Computed values

Compound	Theory	Result
LiGa(100) (Fd-3m)/MoTe2(0001) (P6_3/mmc) interface	r2SCAN+rVV10	smallest cross-interface atomic separation 2.76 Å; interfacial dipole -0.51 eV
HfSiS(001) (P4/nmm)/Ca3V2O8(100) (C2/m) interface	r2SCAN+rVV10	smallest cross-interface atomic separation 2.20 Å; interfacial dipole 1.47 eV
PtTe2(0001) (P-3m1)/Y2SiO5(10-1) (C2/c) interface	r2SCAN+rVV10	smallest cross-interface atomic separation 2.93 Å; interfacial dipole -0.33 eV
Co(111) (Fm-3m)/K2S(111) (Fm-3m) interface	r2SCAN+rVV10	smallest cross-interface atomic separation 3.20 Å; interfacial dipole 2.00 eV
MoO2(10-1) (P2_1/c)/SrCuAs(10-10) (P6_3/mmc) interface	r2SCAN+rVV10	smallest cross-interface atomic separation 1.87 Å; interfacial dipole 1.09 eV
YMg(111) (Pm-3m)/GaS(0001) (P6_3/mmc) interface	r2SCAN+rVV10	smallest cross-interface atomic separation 2.40 Å; interfacial dipole -2.19 eV
Im-3m Cr(100) on I-42m Cu2HgSiTe4(001)	r2SCAN+rVV10	smallest cross-interface atomic separation 2.62 Å; interfacial dipole -1.10 eV
Ir2P(100) (Fm-3m)/BaSrTi2O6(110) (I4mm) [perovskite (100)] interface	r2SCAN+rVV10	smallest cross-interface atomic separation 2.10 Å; interfacial dipole 0.19 eV
P63/mmc Tl(0001) on Fm-3m BaS(100)	r2SCAN+rVV10	smallest cross-interface atomic separation 3.02 Å; interfacial dipole 0.99 eV
ZrW2(111) (Fd-3m)/BN(0001) (P6_3/mmc) interface	r2SCAN+rVV10	smallest cross-interface atomic separation 2.41 Å; interfacial dipole 0.60 eV
Hf(10-10) (P6_3/mmc)/BaSe(100) (Fm-3m) interface	r2SCAN+rVV10	smallest cross-interface atomic separation 2.89 Å; interfacial dipole 1.75 eV
MoO2(100) (P4_2/mnm)/NdScO3(001) (Pnma) interface	r2SCAN+rVV10	smallest cross-interface atomic separation 1.82 Å; interfacial dipole 1.91 eV
VB2(10-11) (P6/mmm)/Si3N4(10-10) (P6_3/m) interface	r2SCAN+rVV10	smallest cross-interface atomic separation 1.54 Å; interfacial dipole -0.68 eV
LaSn3(111) (Pm-3m)/MgGeP2(100) (I-42d) interface	r2SCAN+rVV10	smallest cross-interface atomic separation 2.53 Å; interfacial dipole -0.78 eV
Fm-3m LaMg3(100) on Pa-3 PtP2(100)	r2SCAN+rVV10	smallest cross-interface atomic separation 2.59 Å; interfacial dipole -2.34 eV
Rh(111) (Fm-3m)/Li2O(111) (Fm-3m) interface	r2SCAN+rVV10	smallest cross-interface atomic separation 2.53 Å; interfacial dipole 2.13 eV
V(110) (Im-3m)/Ba2TiO4(10-1) (P2_1/c) interface	r2SCAN+rVV10	smallest cross-interface atomic separation 1.94 Å; interfacial dipole 3.51 eV
P63/mmc Ti(0001) on C2/m MnPS3(001)	r2SCAN+rVV10	smallest cross-interface atomic separation 2.34 Å
TaP(103) (I4_1md)/Y2Si2O7(110) (C2/m) interface	r2SCAN+rVV10	smallest cross-interface atomic separation 1.77 Å; interfacial dipole 1.53 eV
Bi(0001) (R-3m)/LaOF(101) (P4/nmm) interface	r2SCAN+rVV10	smallest cross-interface atomic separation 2.61 Å; interfacial dipole 0.79 eV
TbTe(100) (Fm-3m)/Ag2O(100) (Pn-3m) interface	r2SCAN+rVV10	smallest cross-interface atomic separation 2.03 Å
HoRh(100) (Pm-3m)/Bi2SiO5(100) (Cmc2_1) interface	r2SCAN+rVV10	smallest cross-interface atomic separation 2.11 Å; interfacial dipole -0.74 eV
Ti(0001) (P6_3/mmc)/Ag3PSe4(010) (Pmn2_1) interface	r2SCAN+rVV10	smallest cross-interface atomic separation 2.34 Å; interfacial dipole -0.77 eV
Pd3Sn(110) (Pm-3m)/AlF3(10-14) (R-3c) interface	r2SCAN+rVV10	smallest cross-interface atomic separation 2.32 Å; interfacial dipole -2.58 eV